DFT results

Calculations on an O atom (bonded to 3 In; to 4 In without the defect; 1.54 Å from the defect) at an O vacancy holding two H (charge +2; as one H on metal and a hydroxyl; the missing O was bonded to 2 In and 2 Zn; nearest metals In at 1.9 Å, Zn at 2.1 Å, Zn at 2.2 Å, In at 2.6 Å and Zn at 3.7 Å) in amorphous In-Ga-Zn oxide (In:Ga:Zn = 5:1:3) with r2SCAN meta-GGA (remark: not checked against measurements; a learned potential made the glass; without the cell's charged background, about 0.2 eV higher per unit of positive charge; with the core hole its sign may differ) yield an initial-state O 1s binding-energy shift (relative to its element's mean in the defect-free film) of 0.04 eV and an initial-state O 1s binding-energy shift (relative to the same atom without the defect) of 0.19 eV.

With rev-vdW-DF2, we obtain for the reaction CH3OH* → CH3O* + H* on Ir(111) precovered with 2.9 CH2CHCH2 per nm² (1.03 nm² cell) (remark: this method missed its lab check on clean surfaces' barriers; any barrier to entering the layer is left out) an energy of the transition state relative to the gas-phase reactant of 0.03 eV.

Calculations on the aqueous cleavage of the In-O bond of In(OH)2(H2O)-OSi(OH)3 (a cluster model of a silicate of In) by HF2⁻ (3 further explicit waters, etchant at 1 mol/L, a path on which the metal first binds the new group) with ωB97M-V/SMD//B3LYP-D4 (remark: this method missed its lab check; the metal has fewer neighbors than in many solids, so may react far more easily than its film; the metal may hold too few waters; ωB97M-V's barriers on metals are below measured ones; forms with a further bridge, which can be much lower, were left out) yield a gas-phase electronic part of the Gibbs energy barrier at 25 °C of 14.9 kJ/mol, a continuum solvation part of the Gibbs energy barrier at 25 °C of 21.4 kJ/mol, a zero-point part of the Gibbs energy barrier at 25 °C of -2.9 kJ/mol, a thermal enthalpy part of the Gibbs energy barrier at 25 °C of -2.4 kJ/mol and an entropic (-TΔS) part of the Gibbs energy barrier at 25 °C of 4.3 kJ/mol.

Calculations on B on Si's site next to C on Si's site in 4H-SiC (P63mc) (4H polytype, charge 0, spin 1/2, on the quasi-cubic site of Si and the quasi-cubic site of Si, about C1 symmetry, nucleus: C with 1 C at 1.67 Å and 3 Si at 1.92 to 1.94 Å, 2.53 Å from the atom with the most spin) with HSE06 hybrid DFT yield an isotropic ¹³C hyperfine coupling a of 48.7 MHz, an axial ¹³C hyperfine coupling b (A∥ = a + 2b) of 5.67 MHz, a net spin on the atom (in its Voronoi cell) of 0.055 electrons, a net s spin on the atom (in its PAW sphere) of 0.008 electrons and a net p spin on the atom (in its PAW sphere) of 0.030 electrons.

Calculations on the band of the Hf-O stretch of OH bonded to Ga and Hf (one mode per cell) at the reacting site after the step O-HfCl3* + H2O → O-HfCl2(OH)* + HCl (earlier: HfCl4 binds at O-H and loses Cl as HCl) on amorphous InGaZnO4 with 6.9 OH per nm² (1.2 nm² cell) with DFT (PBEsol) (remark: one small patch, and a learned potential made the glass; other bonds also changed, which the equation doesn't show; the product may have lower forms) yield a mean length of the stretching bonds of 2.087 Å.

With rev-vdW-DF2, we obtain for P solute at the Mo(110)∥BLG coincidence-lattice interface (one solute per 1.12 nm² of interface, 16:22 surface-cell match, rotation angle 6.2°, graphene under -0.1% and -2.6% in-plane strain) (remark: the same calculation in r2SCAN missed its lab check; an idealized interface, with no sites tried inside the graphene) a Rice-Wang change in the work of separation per solute atom (negative if embrittling) (solute on the graphene fracture surface) of 5.24 eV.

Calculations on lead-doped R3m InGaZnO4 with a dopant concentration of 1.4×10²¹ cm⁻³ (11.1% of the gallium sites) (host crystal with unmixed Ga and Zn layers at its undoped r2SCAN lattice constants, regularly spaced neutral dopants, without spin-orbit effects) with r2SCAN meta-GGA (remark: not checked against measurements; its carriers are neither clearly free nor bound; the conduction band edge is ill-defined) yield a shift on doping of the lowest level into which the conduction band edge splits (majority spin) of -0.808 eV, a spectral weight of the lowest level into which the conduction band edge splits (majority spin) of 64 %, a shift on doping of the second-lowest level into which the conduction band edge splits (majority spin) of 0.890 eV and a spectral weight of the second-lowest level into which the conduction band edge splits (majority spin) of 34 %.

With RPBE at r2SCAN's lattice, we obtain for N on O's site next to P on Si's site in ZrSiO4 (I41/amd) (charge -2, Cs symmetry, local vibrational mode: the 3rd highest of 3, in a phonon gap) (remark: its lab check passed, but had no case like this) a harmonic wavenumber of 746 cm-1.

With HSE06 on r2SCAN geometries, we obtain for an In atom (bonded to 5 O; 2.97 Å from the defect) at interstitial H (charge -1; as a hydroxyl; nearest metals Ga at 2.4 Å, Ga at 2.7 Å, In at 2.8 Å, In at 3.0 Å and Ga at 3.1 Å) in non-crystalline In–Ga–Zn oxide with [In]:[Ga]:[Zn] = 1:4:1 (remark: such values missed their lab check, which had only other elements; a learned potential made the glass; metals trap two of the electrons, and in HSE06 such forms are almost never as stable as charge +1; the sign means little, as η is near 1) a quadrupole coupling C_Q of ¹¹⁵In of 145 MHz.

With rev-vdW-DF2, we obtain for the sublimation 1/2 Mn2(C4H14NSi2)4(s) → MnC8H28N2Si4(g) (C4H14NSi2 has SMILES C[SiH](C)[N-][SiH](C)C) (molecular solid, P-1, 1 f.u. per primitive cell) (remark: this method missed its lab check on differences between like compounds; the crystal's bond lengths may be wrong, to judge by measurements) a change in zero-point energy on sublimation of -4.9 kJ/mol.

Calculations on the reaction Si-O + CH3OH → Si-OCH3 + H-O of one molecule with one Si-O bond in amorphous HfSiO4 (at one 1.66 Å bond picked as typical, with the attacked Si bonded to 4 O, and the leaving O to 1 Si and 2 Hf at angles of 100° and 101° to the bond) with r2SCAN+rVV10 (remark: this method missed its lab check on reaction energies; a learned potential made the glass; other bonds change too; the search is unsure in glasses with a metal) yield a free energy of reaction (each gas at 1 bar, 25 °C) of 1.37 eV, a free energy of reaction (each gas at 1 bar, 400 °C) of 2.08 eV and a free energy of reaction (each gas at 1 bar, 900 °C) of 2.97 eV.

With r2SCAN+rVV10, we obtain for W replacing Ge (W_Ge) in Ge4Se3S (P-1, no. 2) (at the 2i position of the ordered alloy, a site surrounded by 1 S and 2 Se atoms at 2.53 Å on average) (remark: the spin is unsure) a unpaired electrons (charge +1) of 3, a unpaired electrons (charge 0) of 2, a unpaired electrons (charge -1) of 1, a unpaired electrons (charge -2) of 0.0, a local moment on the W atom (charge +1, in its PAW sphere) of 2.19 μB and a local moment on the W atom (charge 0, in its PAW sphere) of 1.61 μB.